DFT results

Crystal & Space group & Method & Aggregate compressional wave velocity V$_P$ [km s⁻¹] & Polycrystalline shear wave velocity [km s⁻¹] & Elastic Debye temperature θ$_D$ [K] \\
\hline
CaMg2SeS2 & Immm & PBEsol & 6.218 & 3.672 & 445.1 \\
F$_4$La$_3$O$_4$Y & I4mm & PBEsol & 5.441 & 2.701 & 365.4 \\
ORb$_6$Te$_2$ & Fm-3m & MACE-MPA-0 (machine-learned potential) & 2.445 & 1.468 & 141.8 \\
Al$_2$BGa$_2$N$_5$ & Imm2 & PBEsol & 9.074 & 5.154 & 797.0 \\
BRh$_2$ & Pnnm & PBEsol & 5.881 & 2.566 & 379.6 \\
Ag$_2$LiPdZr$_8$ & I4/mmm & PBEsol & 4.638 & 2.276 & 280.0 \\
Ga$_4$Hf$_4$MoV$_3$ & I-42m & PBEsol & 4.775 & 2.401 & 314.9 \\
ordered Ba$_{1.5}$Sr$_{0.5}$MgP$_2$ & Cm & PBEsol & 4.470 & 2.595 & 280.2 \\